DFT results

With r2SCAN, we obtain for an O atom (bonded to 1 In, 2 Ga and 1 Zn; 2.91 Å from the defect) at interstitial H (charge -1; as H on metal; nearest metals Zn at 1.8 Å, Zn at 2.0 Å, Ga at 2.0 Å, Ga at 2.8 Å and Zn at 3.1 Å) in amorphous InGaZnO4 (cooled at 3 K/ps) (remark: such values missed their lab check; a learned potential made the glass; usually not the lowest form at this charge) a quadrupole coupling C_Q of ¹⁷O of 3.54 MHz and a field-gradient asymmetry η of 0.52.